[r²SCAN] Zr4BN2 (space group Cmcm): formation energy = -1.34 eV per atom
[r²SCAN] Ru5CoV4 (space group P4/mmm): interband ε2 (3 eV) = 34, interband ε2 (5 eV) = 11
[r²SCAN] EuSi6 (space group Cmcm): plasma frequency = 4.28 eV, rms Fermi velocity = 6.63 ×10⁵ m/s, resistivity times mean free path = 19.9 ×10⁻¹⁶ Ω m², lowest plasma frequency = 2.28 eV, highest plasma frequency = 6.54 eV, resistivity times mean free path along best axis = 9.57 ×10⁻¹⁶ Ω m²
[r²SCAN+rVV10] Bi4GaLa2 (space group P-4m2): states at the Fermi level = 0.30 per eV per atom